formula, space group, case, theory, remark, result
clean monoclinic ZrO2(-111) slab, -, "surface Zr atom (bonded to 6 O, and to I of the adsorbate; 1.4 Å below the adsorbate-free surface's top heavy atom; one of 4 alike) beside intact adsorbed HfI4, 0.75 nm⁻² coverage", PBEsol ΔSCF on r²SCAN+rVV10 geometries, "its lab check passed, but had no case like this; less sure for a transition metal in a compound", Zr 3d5/2 binding energy shift relative to the substrate peak -0.22 eV
atom of molybdenum in place of silicon at the coincidence boundary between (0001)-oriented ruthenium and the Si-terminated (111) face of CoSi2, -, "one solute per 0.86 nm² of interface, lattice-matched at 7:13 surface cells with a 5.2° twist, mismatch strain of 2% and 2% taken up by Ru", RPBE, "not checked against measurements; an idealized interface, with no sites tried inside the Ru", "segregation energy at the most stable site, relative to a substitutional site in bulk CoSi2 (negative = favorable segregation) 0.02 eV"
wurtzite GaN co-doped with Mg (12.5% of cation sites) and W (4.17% of cation sites), -, "zero stress, one Ga40Mg6W2N48 SQS supercell, best unconstrained minimum-energy path found for switching 48 f.u.", HSE06 on r²SCAN+rVV10 geometries, not checked against measurements, polarisation switching barrier 93.1 meV per formula unit
"aqueous oxidation of the Ge-Si bond of GeH2-Si on an edge of a ten-atom cage cut from silicon and capped with H, as on a (100) face, with Si elsewhere (a cluster model of SiGe) by peracetic acid", -, "1 M etchant, +3 explicit H2O, multi-step oxidation", r²SCAN-D4/SMD//B3LYP-D4, this method missed its lab check; ωB97M-V's barriers for Ge and SiGe are far above those from measured etch rates, maximum Gibbs energy rise from the reactants or any minimum to a later transition state at 25 °C 91.8 kJ/mol; log10 of the per-bond transition state theory rate in s⁻¹ at 25 °C in 1 M etchant -3.3
a-Ga-Zn-O (cation ratio Ga:Zn = 5:1), -, "O atom (neighbours Ga at 1.81 Å (which has 4 O), Ga at 1.83 Å (4 O), Ga at 2.23 Å (5 O)), undefected host, quenched structure no. 6, broadening width 1 eV, energies corrected to reproduce the experimental peak in ZnO", r²SCAN with half a core hole, not checked against measurements; a learned potential made the glass, O K-edge XAS peak cross-section (1st of 4 peaks) 1.11 Mb; X-ray absorption cross-section σ at the 2nd of 4 O K-edge peaks 0.96 Mb; O K-edge XANES intensity at the top of peak 3 of 4 (as a cross section) 0.81 Mb; maximum cross-section of the 4th of 4 peaks in the O K-edge absorption spectrum 0.42 Mb
H-covered Ge(001)-2×1, -, "reaction Ga(CH3)3(g) + H* → Ga(CH3)2* + CH4(g) (exchange with a surface group; the two bonds swap partners) at a surface Ge atom, 2.56 nm² cell", r²SCAN+rVV10, not checked against measurements, "activation barrier from the adsorbed state 0.85 eV; transition-state energy relative to the separated reactants 0.38 eV; reverse barrier from the adsorbed products 1.71 eV; ΔE‡_overall, largest rise from any state to a subsequent one, desorption step included 0.85 eV"
SiH2I2* → SiHI2* + H* on Co/Si-terminated CoSi(100) with 1.9 EtCp/nm² preadsorbed, -, A = 1.56 nm², r²SCAN+rVV10//rev-vdW-DF2, the same calculation in rev-vdW-DF2 missed its lab check on clean surfaces' barriers; the slab's lower magnetic state isn't used, reverse Ea relative to isolated adsorbed products 0.19 eV; apparent activation energy relative to the gas-phase reactant -2.31 eV
the reaction 5 Ti(C6H6)2(g) + 12 SiHCl3(g) → Ti5Si3(s) + 10 C6H6(g) + 9 SiCl4(g) + 6 H2(g), -, -, ωB97M(2) with measured sublimation enthalpies and rev-vdW-DF2's formation energy of the solid, the same calculation in ωB97M-V missed its lab check, ΔrH(298 K) -6.43 eV
"ZrO2 (polar orthorhombic, No. 29) doped with Zn and W on 6.25% and 6.25% of the cation sites respectively", -, "stress-free, one Zr28Zn2W2O64 SQS, monodomain, 1 = long axis, 3 = polarization direction with fluorite as the nonpolar reference", GGA-PBEsol, not checked against measurements, "d33 -2.3 pm/V; d31 -5.3 pm/V; d32 -2.9 pm/V; d15 -4.1 pm/V; d24 10.8 pm/V; thin-film piezoelectric coefficient d33,f along c, substrate-clamped -4.74 pm/V"
"the aqueous conversion of [V(C2H5NO2)(OH)(H2O)4]²⁺ (octahedral, triplet, ligand bound by 1 carboxyl O, protonated at amine N) to [V(C2H5NO2)(OH)(H2O)3]²⁺ (octahedral, triplet, ligand bound by 2 carboxyl O, protonated at amine N)", -, "balanced by liquid water; ligand, in any protonation state: glycinate", PBE0-D3(BJ)/SMD//B3LYP-D4 with no outer waters, not checked against measurements, standard Gibbs energy change at 25 °C 15.5 kJ/mol
a single Ag adatom on bare monoclinic HfO2(-111), -, -, r²SCAN+rVV10, this method missed its lab check on barriers, "surface migration energy by the hopping mechanism, easiest direction 0.344 eV; hopping diffusion barrier along the second easiest direction 0.348 eV"
silicon nitride wet-etch step in which aqueous F⁻ with NH4⁺ breaks the Si-N bond of the model cluster Si(NHSiH3)2(NH2)-NHSiH3, -, "3 more waters included explicitly, 1 mol dm⁻³ etchant with its components already associated, proceeds associatively", r²SCAN-D4/SMD//B3LYP-D4, this method missed its lab check, TS4 Gibbs energy ΔG referenced to the separate reactants at 25 °C (Si–N bond rupture) 27.0 kJ/mol; ΔG of the product complex vs. separated reactants (25 °C) -43.1 kJ/mol
rutile-based superlattice of TiO2 and ZrO2 layered parallel to the (100) plane, -, "7 + 1 cation layers per period, relaxed at zero stress, P2", DD-PBE0 on r²SCAN+rVV10 geometries, not checked against measurements; the rutile cell can't hold a distortion that may lower it, calculated band gap Eg 3.11 eV
parallel bilayer of GaSe-type AlS on GaS in AbbA BccB stacking, -, "stacking listed bottom to top, anions in uppercase, layers strained to a common in-plane lattice constant", HSE06-D3(BJ) on r²SCAN+rVV10 geometries, not checked against measurements, ΔV (top vacuum − bottom vacuum) 20.6 mV
RuSi, Pm-3m, "Cu migration by the vacancy mechanism, on Ru's site, paired with a vacancy of Ru, rich limits set by the pure elements or spontaneous vacancies, ignoring other compounds", RPBE on r²SCAN geometries, the same calculation in r2SCAN missed its lab check; an upper bound; diffusion in real samples may be far faster, Ru-rich activation energy for diffusion via equilibrium vacancies 4.29 eV; Si-rich activation energy for diffusion via equilibrium vacancies 3.82 eV
"Pd(OH)(CH3C(NCH3)2) + e⁻ → Pd(OH)⁺ + CH3C(NCH3)2 + 2 e⁻, gas phase", -, "Me-amd: N,N'-dimethylacetamidinato", r²SCAN-D4//ωB97X-D3(BJ), not checked against measurements, thermodynamic threshold energy at 0 K 11.70 eV
gas-phase dissociative electron attachment e⁻ + WHEt5 → WEt5⁻ (rearranged) + H, -, -, PBE0-D3(BJ)//ωB97X-D3(BJ), not checked against measurements, thermodynamic threshold energy at 0 K 1.25 eV
Mo(CH2CHCHCH2)3 adsorbed on Mo(110) precovered with 1.7 CH2CHCHCH2 per nm², -, 1.75 nm² cell, rev-vdW-DF2, this method missed its lab check on clean surfaces; an adsorbed state may be short-lived, adsorption energy relative to that on the clean surface (positive = destabilized) 2.83 eV
cubic gallium monophosphide, -, "P interstitial, spin state with total moment 0 μB for defect charge +1 and 1 μB for defect charge 0, metastable form of the defect at charge +1", r2SCAN meta-GGA, "such barriers missed their lab check, and real ones can be far lower", "Eb,p (classical, CC diagram, q = 0 before capture) 0.00 eV; Marcus barrier height for hole trapping at the defect with charge 0 0.00 eV"
theta-aluminum(III) oxide, -, "Al-site Hf paired with an O vacancy, charge 0, spin 1/2, on the Al site with 6 O at a mean 1.93 Å and the O site with 3 Al at a mean 1.79 Å, about Cs symmetry, nucleus: Al with 4 O at 1.74 to 1.80 Å, 5.07 Å from the atom with the most spin, mean of 2 alike", DD-PBE0 on HSE06 geometries, the isotropic part lacks core polarization, isotropic hyperfine parameter a for ²⁷Al 13.0 MHz; axial part b of the aluminum-27 hyperfine interaction (A∥ = A_iso + 2b) 1.00 MHz
"Si(100)-(2×1), with one Br on each dimer atom", -, "surface Si atom (bonded to 3 Si, and to C of the adsorbate; 2.0 Å below the adsorbate-free surface's top heavy atom) beside reacted AlMe3 (split into C2H6AlBr (with Br from the slab, with no bond to the surface) and CH3 (on Si)), coverage 0.85 per nm²", r²SCAN on r²SCAN+rVV10 geometries, other products may be lower, "Bader atomic charge q(Si) in the electronic ground state 0.83 e; Si Bader charge (core-hole state, incl. hole charge) -0.64 e"
one K atom on free-standing monolayer 1H-MoSe2 with a vacancy of one Mo and three of its Se neighbours (cut from the upper face), -, "where it lands from above, in a periodic sheet of 77 atoms", HSE06+rVV10 on r²SCAN+rVV10 geometries, -, HOMO energy relative to the vacuum level on the atom's side -4.93 eV; E_LUMO vs. vacuum level on the side with the atom -3.91 eV
cubic diamond (carbon), -, "Cd on a lattice site, charge state -2", HSE06 (partly with r²SCAN force constants) + T-matrix, "not checked against measurements; from a small supercell, whose images affect the defect strongly", "f_res,min from the phonon scattering phase shifts, sharp or broad resonance 6.0 THz"
GeAsSe, "Pnna, #52", interstitial O, r²SCAN+rVV10, the guest may have taken a host atom's site, "Q_Bader(O), q = +2 -1.22 e"
a Si dangling bond (backed by three O) near the interface of SiO2 on Si(110), -, "4.3 Å into the amorphous SiO2 from interface 2, total charge 0, reaction: Si-H + H2O → Si-OH + H2", r²SCAN+rVV10, one path at one site in one model; may include a change elsewhere in the stack; the reactants have a lower arrangement; not checked against measurements, "barrier for the forward reaction 0.87 eV; reaction energy, ΔE -1.25 eV"
a single Ti adatom at an A step (with a square microfacet) of Pt(111), -, -, r²SCAN+rVV10, this method missed its lab check on barriers; the program warned about an electronic state; the slab's magnetism may be an artefact, "activation energy for hopping down over the step edge, starting at the upper edge 0.861 eV; Schwoebel barrier for hopping over the step edge (descent saddle less terrace saddle) 0.715 eV; exchange barrier for interlayer transport down the step, measured from the upper-edge site 0.113 eV"
third transition state in the aqueous cleavage of the Si-Sb bond of Si(OH)3-SbH2 (a cluster model of antimony-doped silicon) by HF, -, "3 further explicit waters, etchant at 1 mol/L, associative path; at this point: H transfer", B3LYP-D4/C-PCM, -, Si–Sb(leaving group) distance 5.423 Å; imaginary frequency (absolute value) 897 cm-1
polar orthorhombic (Pca21) ZrO2 with Ge on 6.25% of the cation sites and Ti on 6.25% of the cation sites, -, "stress-free, one quasi-random Zr28Ge2Ti2O64 cell, lowest unconstrained path found for polarization reversal in 32 formula units", DFT-LDA, not checked against measurements; the polar phase is strongly distorted; the path passes a structure below both polar states, polarisation switching barrier 5.0 meV per formula unit
GaAlSb2, P-4m2, "K on Ga's site, an ordered alloy", HSE06 hybrid DFT, a further charge may be stable, maximum stable charge state 0.00 e; minimum stable charge q_min -2 e
amorphous 3:1:1 indium-gallium-zinc oxide, -, "In atom (with a share of the trapped electrons; neighbours O at 2.08, 2.14 and 2.17 Å; nearest metal In at 2.93 Å; 5.39 Å from the defect) at interstitial H (charge -1; as a hydroxyl; nearest metals Ga at 2.5 Å, In at 2.6 Å, In at 2.6 Å, Ga at 2.6 Å and In at 3.1 Å)", r2SCAN meta-GGA, "not checked against measurements; a learned potential made the glass; metals trap two of the electrons, and in HSE06 such forms are almost never as stable as charge +1; without the cell's charged background, about 0.2 eV higher per unit of positive charge; with the core hole its sign may differ", initial-state In 1s core-level binding energy shift relative to the In average in the defect-free film 0.54 eV; change in the atom's initial-state In 1s binding energy on introducing the defect 0.46 eV
amorphous Ga2O3, -, "Ga atom (neighbours O at 1.82, 1.88, 1.88, 1.99 and 2.18 Å; nearest metal Ga at 2.79 Å), undefected host, quenched structure no. 7", r²SCAN ΔSCF, not checked against measurements; a learned potential made the glass, Ga 2p core-level binding energy shift relative to the Ga average in the defect-free film -0.25 eV
amorphous In-Ga-Zn oxide (In:Ga:Zn = 1:2:1), -, "O atom (bonded to 1 In, 1 Ga and 1 Zn; 3.26 Å from the defect) at an O vacancy with one H 3.9 Å away (charge -1; as H on metal; the missing O was bonded to 1 In and 2 Ga; the metals nearest to the vacant site are In at 1.4 Å, Ga at 1.7 Å, Zn at 2.2 Å, Ga at 2.8 Å and Zn at 3.6 Å)", r2SCAN meta-GGA, "not checked against measurements; a learned potential made the glass; metals trap two of the electrons, and in HSE06 such forms are almost never as stable as charge +1; without the cell's charged background, about 0.2 eV higher per unit of positive charge; with the core hole its sign may differ", initial-state O 1s core-level binding energy shift relative to the O average in the defect-free film -0.69 eV; change in the atom's initial-state O 1s binding energy on introducing the defect -0.26 eV